DFT results

aqueous equilibrium [Pb(C6H5O7)(H2O)2]⁻ ⇌ [Pb(C6H4O7)(H2O)]²⁻ + H2O + H⁺, ligand, in any protonation state: citrate / PBE0-D3(BJ)/SMD//B3LYP-D4 with 12 explicit outer waters (remark: the same calculation in ωB97M-V/SMD missed its lab check; the method's mean absolute error on like measurements is 2.2 log units) / ionisation constant pKa at 25 °C 5.9
reaction SiH3Cl* → SiH3* + Cl* on Si-terminated NbSi2(10-12) precovered with 3.9 N(CH3)2 per nm², simulation cell of 1.53 nm² in the surface plane / optB88-vdW//rev-vdW-DF2 (remark: the same calculation in rev-vdW-DF2 missed its lab check on clean surfaces' barriers; the layer rearranges into a higher form than its reference, and a lower one may exist; only an estimate, as no saddle converged; it binds differently on the clean surface) / change in transition-state energy from the clean surface, with both energies relative to the gas 0.67 eV
non-crystalline In–Ga–Zn oxide with [In]:[Ga]:[Zn] = 4:1:1, O atom (bonded to 4 In; 2.46 Å from the defect) at interstitial H (charge -1; as a hydroxyl; nearest metals Ga at 2.4 Å, In at 2.7 Å, In at 2.7 Å, In at 2.9 Å and In at 3.1 Å) / DFT-r2SCAN (remark: not checked against measurements; a learned potential made the glass; metals trap two of the electrons, and in HSE06 such forms are almost never as stable as charge +1; includes a lasting rearrangement of the glass; without the cell's charged background, about 0.2 eV higher per unit of positive charge; with the core hole its sign may differ) / initial-state oxygen 1s core-electron binding energy minus its mean value in the film without defects 0.47 eV / O 1s binding energy shift in the initial-state approximation, relative to the same atom without the defect 0.38 eV
rock salt AlN with Ca on 16.7% of the cation sites and Sn on 16.7% of the cation sites, stress-free, one quasi-random Al32Ca8Sn8N48 cell / DFT-r2SCAN (remark: the same calculation in r2SCAN+rVV10 missed its lab check) / relative energy with respect to the wurtzite phase 372.3 meV per formula unit
CH3CH2I* → C2H5* + I* on Ru(0001) precovered with 9.8 O/nm², simulation cell of 1.02 nm² in the surface plane / RPBE//rev-vdW-DF2 (remark: a structure isn't fully relaxed; any barrier to entering the layer is left out) / apparent activation barrier, referenced to the gas-phase reactant 0.62 eV
amorphous In-Zn-O with In:Zn = 1:2, Zn atom (bonded to 3 O and 1 H; to 4 O without the defect; 1.70 Å from the defect) at an O vacancy holding one H (charge -1; as H on metal; the missing O was bonded to 5 Zn; nearest metals Zn at 1.8 Å, Zn at 1.9 Å, Zn at 2.1 Å, Zn at 2.2 Å and Zn at 2.3 Å) / DFT-r2SCAN (remark: such values missed their lab check; a learned potential made the glass; it may ionize in a larger cell; metals trap two of the electrons, and in HSE06 such forms are almost never as stable as charge +1) / nuclear quadrupole coupling constant C_Q of ⁶⁷Zn 34.9 MHz / EFG asymmetry parameter η 0.18
CF2 adsorbed on α-cristobalite SiO2(101) with 4.9 NH2 per nm², coverage 0.61 per nm², reacted: CH2NF2 (with NH2 from the surface, on Si) / rev-vdW-DF2//r²SCAN+rVV10 (remark: not checked against measurements; the surface is metastable, as it has a lower form; other products may be lower) / energy change on reactive adsorption of the gas-phase molecule (negative if exothermic) -2.00 eV
a-SiO2/a-InGaZnO4 stack, O vacancy (charge 0; 3.2 Å into the amorphous SiO2 from the interface; nearest its centre are Si at 1.3 Å, Si at 1.4 Å and O at 2.2 Å) in a stack / PBEsol on HSE06 geometries (remark: atoms' shifts narrowly missed their lab check; one small model of the interface) / initial-state O 1s core-electron binding energy shift (ΔCEBE) induced by the defect on one atom lying 2.6 Å from its centre, the lower in value of 2 classes at that radius -0.05 eV / defect-induced initial-state O 1s binding-energy shift for one atom 2.6 Å from the defect center (higher-valued of 2 site types at that distance) 0.03 eV / initial-state Si 2p BE with the defect minus that without it, for one atom 3.5 Å from the defect center 0.09 eV / initial-state O 1s core-electron binding energy shift (ΔCEBE) induced by the defect on one atom lying 3.6 Å from its centre, the lower in value of 2 classes at that radius -0.03 eV / defect-induced initial-state O 1s binding-energy shift for one atom 3.6 Å from the defect center (higher-valued of 2 site types at that distance) 0.06 eV / initial-state Si 2p BE with the defect minus that without it, for one atom 3.6 Å from the defect center 0.01 eV